Simulation summary

NbYN2 in Pnma, No. 62, (0 1 0) facet, t_film = 6.5 Å; LDA; electronic density of states near the Fermi level (within about 0.2 eV): 0.490 states/eV per atom
Sc3Ga, (10-10) film, about 11 Å thick, with Fe for the outermost Sc; r2SCAN; E_vac − E_F: 4.13 eV
AgBrCl in Cm, sheet, 4 layers; r2SCAN+D3(BJ); cleaving energy: 0.27 J/m²
Sn2Ca6NS in Fm-3m, No. 225, Na dopant on a Ca site (NaCa), substituted fraction x = 1/18; PBEsol; electronic density of states near the Fermi level (within about 0.4 eV): 0.523 states/eV per atom
Al3GaSb4 in Cc, No. 9; HSE06; calculated maximum bandgap in the neighbourhood of the Fermi energy: 1.614 eV; calculated E_gap (HOMO-LUMO): 1.614 eV
Al3Fe4V in P4/mmm, No. 123, In dopant on an Al site (In(Al)) (site 2 of 2), substituted fraction x = 1/12; r2SCAN (remark: doubtful: the average over energy may be far from the value at the Fermi level itself, and can even change the other way); spin polarization near E_F: -23.07 %
Sn5Zn2MgO8 in Pmm2, No. 25; LDA; calculated electronic band gap: 1.25 eV
Ni3Pt3Fe in R3m, No. 160; PBEsol+DMFT; largest long-lived d-shell local moment in the paramagnetic state: 2.645 Bohr magnetons; maximum equal-time d-shell moment: 2.858 Bohr magnetons
In5CuS4Se4 in P-42m, No. 111; r2SCAN+rVV10; calculated maximum bandgap in the neighbourhood of the Fermi energy: 0.602 eV; calculated E_gap (HOMO-LUMO): 0.602 eV [measured: In5CuS4Se4 (phase not stated): band gap = 1.3 eV (film, spray pyrolysis)]
Ni4CaSb2 in P4_2/mnm, No. 136, (0 0 1) facet, t_film = 9.8 Å; optB88-vdW; electronic density of states near the Fermi level (within about 0.2 eV): 0.986 states/eV per atom
SnPb7S4Se4 in P2/m, No. 10, neutral Se-on-S antisite (SeS) (site 2 of 3), 32-atom supercell, elemental reference states; LDA (remark: doubtful: it includes the strain energy of another functional's geometry); E_f: -0.01 eV
Al2Ga4P3As3 in Pm, No. 6; PBEsol; calculated maximum bandgap in the neighbourhood of the Fermi energy: 1.174 eV; calculated E_gap (HOMO-LUMO): 1.174 eV
Sn2CuPdLa in P2_1/m, No. 11, (0 1 0) facet, t_film = 13.4 Å; HSE06 (remark: doubtful: it includes the strain energy of another functional's geometry); γ_surf: 1.07 J/m²
VRu2Si in P4/mmm, Mo substituting for V, 1 in 8; r2SCAN (remark: doubtful); cell parameter a: 4.174 Å; c-axis length: 2.974 Å; ⟨d⟩ from the doped site to its 8 NNs: 2.600 Å; change in cell volume per atom: 0.939 %
ilmenite-type zinc metatitanate; r2SCAN; cell parameter a: 5.071 Å; c-axis length: 13.87 Å [measured: a = 5.079, c = 13.927 Å (ilmenite)]
FeAgF4 in Cmcm, No. 63, Mn dopant on a Fe site (MnFe), substituted fraction x = 1/6; r2SCAN (remark: not the ground state); cell spin magnetic moment: 29 Bohr magnetons; largest local spin magnetic moment μ_spin: 4.149 Bohr magnetons